Calculated properties

PBE0-D3(BJ) gives the gas-phase reaction Rh(thd)(C2H4)2 → Rh(C2H4)2 + thd (thd: 2,2,6,6-tetramethyl-3,5-heptanedionato) (remark: not checked against measurements) a bond dissociation enthalpy at 298 K of 361.7 kJ/mol and a reaction entropy at 298 K and 1 bar of 240 J/(mol K).
ωB97M-V//PBE0-D3(BJ) gives the gas-phase reaction WO2F2 → WO2F + F a bond dissociation enthalpy at 298 K of 577.0 kJ/mol, a Gibbs energy of reaction at 298 K and 1 bar of 531 kJ/mol, a Gibbs energy of reaction at 500 K and 1 bar of 500 kJ/mol and a Gibbs energy of reaction at 700 K and 1 bar of 469 kJ/mol.
PBE0-D3(BJ) gives the gas-phase reaction ZnMe(NHiPr) → ZnMe + NHiPr (remark: not checked against measurements) a bond dissociation enthalpy at 298 K of 310.8 kJ/mol and a reaction entropy at 298 K and 1 bar of 154 J/(mol K).
ωB97M(2)//PBE0-D3(BJ) gives the gas-phase reaction Ir(allyl)(cod) → Ir(allyl) + cod (cod: 1,5-cyclooctadiene) (remark: not checked against measurements) a bond dissociation enthalpy at 298 K of 408.8 kJ/mol.